First-principles data

compound	space group	system	expt.	method	remark	result
Lu2HfN3	P-3m1	-	-	DFT-r2SCAN	-	near-Fermi-level density of states (DOS, window half-width ≈ 0.4 eV) 0.165 states/eV per atom
CuC2P3	Cmcm	-	-	HSE06+D3(BJ)	doubtful: it relaxed to a cell whose proportions differ from the given one's by over 8%	calculated VBM–CBM gap 0.00 eV
CClN	Pmmn	at 3 GPa	-	rVV10	-	lowest zone-center optical phonon frequency (negative if imaginary) 102.7 cm⁻¹
Ge7C3	Imm2	-	-	PET-MAD-S 1.6 (machine-learned potential)	-	Voigt–Reuss–Hill shear modulus 68.73 GPa; Young's modulus E in the Hill approximation 172.3 GPa; Poisson's ratio (Hill) 0.253; Vickers hardness (empirical model) 10.38 GPa; longitudinal sound speed in the polycrystalline material 6.017 km/s; polycrystalline shear wave velocity 3.459 km/s
Ta2Nb2VN5	P3m1	-	-	DFT-PBEsol	-	mean atomic volume 10.2 A^3/atom
Na2ThAs2	P-3m1	+2.4% equibiaxial strain in (11-20), other strain components zero	-	LC-ωPBE	-	calculated direct band gap 6.423 eV; total energy per atom referenced to zero strain 10.31 meV/atom; mean in-plane stress (negative in compression) 2.491 GPa
In2GaAuO6	P-1	in the ScIn2AuO6 lattice	-	DFT-PBEsol	without LO-TO splitting	top zone-centre optical mode 618 cm⁻¹
TiNbGaAl	Pmmm	+2% biaxial strain in the (100) plane, other dimensions held	-	DFT-PBEsol	-	lowest zone-center optical phonon frequency (negative if imaginary) 158.9 cm⁻¹
zinc aluminum selenide	I-42m	-	-	DFT-PBEsol	-	lowest zone-center optical phonon frequency (negative if imaginary) 84.85 cm⁻¹; isotropic average of the lattice thermal conductivity tensor at 300 K 8.053 W/m·K; phonon thermal conductivity perpendicular to the c-axis at 300 K 8.725 W/m·K; κ_ph ∥ c at 300 K 6.709 W/m·K; mean κ_lat of the monoisotopic crystal at T = 300 K 8.383 W/m·K
Pd3Bi	Pmmn	-	-	DFT-r2SCAN	-	lowest zone-center optical phonon frequency (negative if imaginary) 58.59 cm⁻¹
Pt2Al	Fm-3m	-	-	HISS	-	mean atomic volume 15.8 A^3/atom
IrSnTe	P21/c	-	-	SevenNet-0+D3(BJ) (machine-learned potential)	-	lowest zone-center optical phonon frequency (negative if imaginary) 44.09 cm⁻¹
Cu2SnTe3	Imm2	-	Cu2SnTe3 (phase not stated): thermal conductivity = 0.144 W/(cm K) (300 K, with excess Sn)	DFT-PBEsol	-	lowest zone-center optical phonon frequency (negative if imaginary) 45.42 cm⁻¹; isotropic average of the lattice thermal conductivity tensor at 300 K 7.883 W/m·K; mean κ_lat of the monoisotopic crystal at T = 300 K 8.060 W/m·K
Ba2SrW2O9	R-3m	+3.38% [1-100]/[0001] shear strain	-	BLYP	-	total energy per atom referenced to zero strain 2.182 meV/atom; τ 1.416 GPa
cobalt monoboride	Pnma	-1.5% isotropic strain within the (010) plane	-	r2SCAN+rVV10	-	near-Fermi-level density of states (DOS, window half-width ≈ 0.2 eV) 0.158 states/eV per atom; total energy per atom referenced to zero strain 5.822 meV/atom; mean in-plane stress (negative in compression) -8.577 GPa
CrIr2	C2/m	-	-	MACE-MPA-0 (machine-learned potential)	-	formation energy per atom -0.14 eV per atom